orthorhombic Ru (Fmm2) by GFN1-xTB (tight binding) → E − E_hcp 53.96 meV atom⁻¹